DFT results

r2SCAN run on Bi2Mg4O9 [P-3c1], self-trapped hole finished: polaron self-trapping energy = 0.44 eV, level position above the VBM = 1.38 eV, lattice deformation energy = 0.94 eV